First-principles data

WS2, isolated sheet, two layers, turned 180°, S over W | optB88-vdW | VBM depth below vacuum: 5.57 eV
CuRh (space group P-3m1), 3 + 3 superlattice | DFT (PBEsol) | ρ_0λ along c: 7.929 10⁻¹⁶ Ω m²
NbWSeSTe2 (space group P3m1, no. 156), 2 + 2 superlattice | DFT (PBE) (remark: doubtful: it includes the strain energy of another functional's geometry) | E_f: -0.49 eV/atom
CsRbSnCl6 (space group R-3m, no. 166), 2 + 2 superlattice | PET-OMat-S (machine-learned potential) | bulk modulus: 9 GPa
HfZrO4 (space group Pc), 1 + 1 superlattice | PET-OMAD-S+D3(BJ) (machine-learned potential) | V/N: 10.9 Å^3/atom
Na2MgGeO4 (space group C2/m, no. 12) | DFT (PBE) (remark: doubtful) | hole effective mass (harmonic mean over directions): 1.122 m0
Bi2Te3, isolated sheet, two layers, turned 180°, Te over Te | r²SCAN+D3(BJ) | VBM depth below vacuum: 5.32 eV
Sc2TaNbO8 (space group Cmmm, no. 65), 1 + 1 superlattice | SevenNet-l3i5+D3(BJ) (machine-learned potential) | V/N: 12.1 Å^3/atom
Cd2Hg2Zn2Se3S3 (space group Pm), 1 + 1 superlattice | DFT (PBEsol) | V/N: 24.7 Å^3/atom
Al2SeS, isolated sheet | revPBE+D3(BJ) (remark: doubtful) | electron affinity: 3.89 eV
InTe, sheet | hybrid DFT (HSE06) | calculated minimum vertical band gap: 2.400 eV
Mg2ZnCuO4 (space group P-6m2, no. 187), 1 + 1 superlattice | SevenNet-0 (machine-learned potential) | E_f: -1.81 eV/atom
La2SbO2 (space group I4/mmm, no. 139) | DFT (PBEsol) (remark: doubtful) | density of states within about 0.4 eV of the Fermi energy: 0.177 states/eV per atom
MoSeTe, isolated sheet, two layers, turned 180°, Te over a hollow | DFT (LDA) (remark: doubtful) | electron affinity: 4.75 eV
Cd2Pb2SSeTe2 (space group P1), 2 + 2 superlattice | DFT (PBE) | V/N: 30.5 Å^3/atom
Zn2STe (space group P-4m2) | GLLB-SC | calculated VBM–CBM gap: 1.69 eV; vs measured: ZnS0.5Te0.5 (alloy): band gap 2.36 eV
YTaSiGe (space group Pmc2_1, no. 26), 1 + 1 superlattice | DFT (PBE) | density of states within about 0.4 eV of the Fermi energy: 0.349 states/eV per atom
WSiC2 (space group P6_3mc, no. 186) | MACE-MPA-0 (machine-learned potential) | bulk modulus: 191 GPa
TaInS2 (space group P-6m2, no. 187) | MACE-MPA-0 (machine-learned potential) | V/N: 21.8 Å^3/atom
SrPd2Ge2 (space group I4/mmm, no. 139) | PET-OMat-S (machine-learned potential) | E_f: -0.71 eV/atom
HfSn3Se4S4 (space group R3m, no. 160), 1 + 1 superlattice | LAK | electron band mass: 0.39 m0
VGeO4 (space group P-42_1m, no. 113), 2 + 2 superlattice | SevenNet-0 (machine-learned potential) | V/N: 10.0 Å^3/atom
dhcp Al (space group P6_3/mmc, no. 194) | DFT (r2SCAN) | theoretical density: 2.815 g/cm3 | ⟨d_NN⟩: 2.818 Å | a: 2.818 Å | cell parameter along the c axis: 9.260 Å | Al–neighbour distance averaged over the 12 closest atoms: 2.824 Å; vs measured: Al (Fm-3m): density 2.7 g/cm³ (cast)
MoWTe2Se2 (space group P3m1, no. 156), 2 + 2 superlattice | DFT (LDA) | V/N: 21.7 Å^3/atom